With r²SCAN with spin–orbit coupling, we obtain for YRh3Si2 (Imma) (remark: The undoped crystal's own electrons and holes change the coefficient by 10 μV/K or more up to 10²¹ per cm³ at 300 K, up to 10²¹ at 600 K and up to 10²¹ at 900 K, and the second set's often at heavier doping and lower temperature too. Those values hang on the overlap, and on giving electrons and holes the same relaxation time) a Seebeck coefficient along c at zero doping and T = 300 K of 2 uV/K, a Seebeck coefficient along c at zero doping and T = 600 K of -4 uV/K and a Seebeck coefficient along c at zero doping and T = 900 K of -17 uV/K. Calculations on Cu2GaAlTe4 (I-4) with r²SCAN+rVV10 yield a square root of the c-axis mean-square displacement (MSD) of Cu at 298 K of 0.124 Å, an rms displacement of Cu perpendicular to c at 298 K of 0.126 Å, a square root of the c-axis mean-square displacement (MSD) of Ga at 298 K of 0.106 Å, an rms displacement of Ga perpendicular to c at 298 K of 0.107 Å, a square root of the c-axis mean-square displacement (MSD) of Al at 298 K of 0.104 Å and an rms displacement of Al perpendicular to c at 298 K of 0.106 Å. Calculations on PtSO4 (P42/m) with r2SCAN yield a one-dimensional rms displacement of Pt atoms at 298 K of 0.084 Å, a one-dimensional rms displacement of S atoms at 298 K of 0.084 Å and a one-dimensional rms displacement of O atoms at 298 K of 0.103 Å. With r2SCAN, we obtain for cobalt digermanide (CoGe2) (Cmce) (at 300 K) (remark: metallic, and in good metals electrons carry most of the heat; the lattice part leaves out scattering by electrons, so may be too high) a Wiedemann–Franz electronic thermal conductivity at 300 K of 40 W m-1 K-1, a phonon thermal conductivity (κ_ph) of 6.2 W m-1 K-1, a lattice contribution to thermal conductivity in the isotopically pure limit of 6.4 W m-1 K-1, a lattice thermal conductivity at a grain size of 100 nm of 4.4 W m-1 K-1, a lattice component of thermal diffusivity of 2.3 mm²/s, a heat capacity at constant volume (C_v) of 2.74 MJ/(m³ K) and a heat-capacity-weighted anharmonic linewidth (% of frequency) of 1.5. Calculations on holes in CdZnS2 (Pmc21) with HSE06 with spin–orbit coupling yield a 600 K Seebeck coefficient when doped to 1e+18 carriers per cubic centimeter of 637 uV/K, a 600 K Seebeck coefficient when doped to 1e+19 carriers per cubic centimeter of 440 uV/K, a 600 K Seebeck coefficient when doped to 1e+20 carriers per cubic centimeter of 257 uV/K and a 600 K Seebeck coefficient when doped to 1e+21 carriers per cubic centimeter of 115 uV/K. With r2SCAN, we obtain for RbBa2(N3)5 (P2/c) a rubidium phonon band centre of 73 cm^-1, a barium phonon band centre of 89 cm^-1 and a nitrogen phonon band centre of 625 cm^-1. With r²SCAN+U and HSE06, we obtain for Tm2Mn2O7 (Fd-3m) a band center of the strongest IR absorption of 451 cm^-1, an intensity of the strongest infrared line of 6800 km/mol, a total IR intensity of 12152 km/mol and a wavenumber of the highest-lying longitudinal polar phonon of 721 cm^-1. Calculations on TlSe-type thallium indium selenide (at 300 K) with r²SCAN+rVV10 yield a median group velocity of heat-carrying phonons along the direction of lowest thermal conductivity of 0.82 km/s and a τ_median of heat carriers along the axis of smallest κ of 7.6 ps.